| crystal | system | method | remark | E_ads of the molecule (negative = bound) [eV] |
|---|---|---|---|---|
| bare W(110) | Mo(CO)6 adsorbed on a full inhibitor layer of 1,2,4-triazole (bound by triazole → C2H3N3*; 2.7 per nm²), less one molecule per cell,, 1.48 nm² cell | optB88-vdW//r2SCAN+rVV10 | not checked against measurements | -4.31 |
| TiN(111) surface with a full O monolayer at bulk-continuation N sites, one in three O present as O-H | MoOF4 adsorbed, supercell area of 0.93 nm² | r2SCAN+rVV10 | not checked against measurements; crowded by its periodic images; the adsorbed molecule is an ion | -1.77 |
| a-Al₂O₃ (7.2 OH/nm²) | 1-hexene adsorbed, supercell area of 1.11 nm² | HSE06-D3(BJ)//r2SCAN+rVV10 | not checked against measurements; one patch of a glass that a learned potential made; the slab has a lower form | -0.85 |
| methylated amorphous SiO₂ with 2.8 × 10¹⁴ Si-CH₃/cm² and 1.4 × 10¹⁴ OH/cm² (SiOCH model) | HfCl4 adsorbed on a full inhibitor layer of (dimethylamino)trimethylsilane (bound by SiMe3(NMe2) + H* → SiC3H9* + C2H7N; 0.7 per nm²), supercell area of 1.45 nm² | HSE06-D3(BJ)//r2SCAN+rVV10 | not checked against measurements; one patch of a glass that a learned potential made; the slab may have a lower form | -0.63 |
| wurtzite-structure (B4) CoO(0001) with 5.7 bridging OH per nm², standing in for the native oxide of cobalt | tetrakis(dimethylamido)hafnium adsorbed on a full inhibitor layer of acetic acid (bound by AcOH + OH* → C2H3O2* + H2O; 5.7 per nm²), supercell area of 1.40 nm² | r2SCAN+rVV10 | not checked against measurements | -0.58 |
| clean Ru(0001) | trimethylaluminium adsorbed on a full inhibitor layer of bis(dimethylamino)dimethylsilane (bound by SiMe2(NMe2)2 → SiC6H17N2* + ½ H2; 1.9 per nm²), supercell area of 1.57 nm² | optB88-vdW//r2SCAN+rVV10 | not checked against measurements | -1.08 |
| amorphous Si3N4 with 4.3 NH2 and 4.3 NH per nm² | HfCl4 adsorbed on a full inhibitor layer of butyltrihydroxysilane (bound by Si(nBu)(OH)3 + NH2* → SiC4H11O3* + NH3; 3.4 per nm²), less one molecule per cell,, 1.16 nm² cell | optB88-vdW//r2SCAN+rVV10 | not checked against measurements; one patch of a glass that a learned potential made; the reference layer relaxed to a lower form; the slab has a lower form | -1.74 |
| OH-covered Cu₂O(100) (5.6 bridging OH per nm²), a model for native Cu oxide | H2O adsorbed on a full inhibitor layer of acetylacetone (enol) (bound by Hacac + OH* → C5H7O2* + H2O; 2.8 per nm²), supercell area of 1.43 nm² | r2SCAN+rVV10 | this method missed its lab check on layers' densities and losses | -0.54 |
| a-Ta₂O₅ slab with 4.7 OH per nm² following the reaction MoCl₅ → MoCl₄(ads) + Cl(ads) (one O migrates from the surface onto Mo during relaxation of the product) | H2 adsorbed, supercell area of 1.27 nm² | r2SCAN+rVV10 | not checked against measurements; one patch of a glass that a learned potential made; the precursor's own reaction is doubtful; the reference surface relaxed to a lower form; the slab has a lower form | -0.10 |
| a-TiO₂ (4.1 OH/nm²) | H2 adsorbed on a full inhibitor layer of aniline (bound by aniline + OH* → C6H6N* + H2O; 2.7 per nm²), supercell area of 1.46 nm² | HSE06-D3(BJ)//r2SCAN+rVV10 | r2SCAN+rVV10 missed its lab check on layers' densities and losses; one patch of a glass that a learned potential made | -0.17 |
| clean Cu(110) | butanethiol adsorbed, supercell area of 1.08 nm² | RPBE//r2SCAN+rVV10 | not checked against measurements | 0.05 |
| a-HfO₂ (6.7 OH/nm²) | tetrakis(dimethylamido)hafnium adsorbed on a full inhibitor layer of trichloro(propyl)silane (bound by Si(nPr)Cl3 + H* → SiC3H7Cl2* + HCl; 2.5 per nm²), less one molecule per cell,, supercell area of 1.19 nm² | r2SCAN+rVV10 | not checked against measurements; one patch of a glass that a learned potential made | -0.96 |